Computed values

Calculations on a sheet of HfSn2S3Se3 in R3 (1 layer) with DFT-LDA (remark: doubtful) yield an ionization potential (IP) of 6.25 eV.

Calculations on Ga₂Al₃PAs₄(010) in No. 44 (8.0 Å film) with DFT-LDA yield an ionization potential (IP) of 5.33 eV.

With GGA-PBEsol, we obtain for the (100) surface of LiBaBi in P4/nmm (7.5 Å film) an ionization potential (IP) of 3.14 eV.

With HSE, we obtain for B₅As₃Sb₂(100) in No. 5 (15.7 Å film) an ionization potential (IP) of 5.70 eV.

With HSE06+D3(BJ), we obtain for a freestanding sheet of InGa₂TeSe₂ in No. 8 (2 layers) (remark: doubtful) an ionization potential (IP) of 5.53 eV.

Calculations on InAl₄As₄Sb(112̄0) in No. 160 (8.3 Å film) with DFT-LDA yield an ionization potential (IP) of 5.24 eV.

With DFT-LDA, we obtain for CdHg₄SeTe₄(100) in No. 44 (9.1 Å film) an ionization potential (IP) of 5.20 eV.

With HSE12s, we obtain for CsCaBr₃(100) in No. 63 (6.4 Å film) an ionization potential (IP) of 5.72 eV.

With AM05, we obtain for Mg₂CdZn₂S₅(100) in No. 119 (7.8 Å film) an ionization potential (IP) of 5.88 eV.

Calculations on the (11-20) surface of PbCdSTe in R3m (6.3 Å film) with HSE06@PBE yield an ionization potential (IP) of 5.45 eV.

With GGA-PBEsol, we obtain for a (110) film of CdSiSb2 (about 9 Å thick (on the ordered crystal's own axes), with P for the outermost Sb) an ionization potential (IP) of 4.96 eV.

Calculations on SrScCuTe₃(010) in No. 11 (4.2 Å film) with r²SCAN+rVV10 yield an ionization potential (IP) of 5.35 eV.

With r²SCAN, we obtain for the (010) surface of ScNiP in Pnma (7.4 Å film) an ionization potential (IP) of 3.90 eV.

Calculations on orthorhombic LaYO₃(100) (6.0 Å film) with GGA-PBEsol yield an ionization potential (IP) of 5.20 eV.

With HISS, we obtain for a slab cut parallel to the (010) plane of CaZrO₃ (about 10 Å thick (on the ordered crystal's own axes)) an ionization potential (IP) of 4.38 eV.

Calculations on In₂GaAlTe₄(100) in No. 121 (8.3 Å film) with N12 yield an ionization potential (IP) of 4.92 eV.

Calculations on Lu₂TlF₇(100) in No. 65 (10.3 Å film) with r²SCAN yield an ionization potential (IP) of 8.06 eV.

Calculations on InSnBr₃(112̄0) in No. 161 (4.0 Å film) with HISS yield an ionization potential (IP) of 6.41 eV.

With DFT-LDA, we obtain for a neutral Pd-on-Fe antisite in a sheet of FePd2O6 (36-atom cell) (remark: doubtful) an ionization potential (IP) of 7.37 eV.

Calculations on Lu₂ZrO₅(001) in No. 63 (10.7 Å film) with HISS+SOC yield an ionization potential (IP) of 6.10 eV.

Calculations on Pb₂SeTe(100) in No. 31 (6.8 Å film) with TM yield an ionization potential (IP) of 4.62 eV.

With r²SCAN, we obtain for YBiO₃(101̄1) in No. 148 (9.8 Å film) an ionization potential (IP) of 5.74 eV.

With optB88-vdW, we obtain for NaSrAs(110) in No. 216 (15.1 Å film) an ionization potential (IP) of 3.76 eV.

With BEEF-vdW, we obtain for the (101) surface of FrCdP in P4/nmm (8.0 Å film) an ionization potential (IP) of 3.70 eV.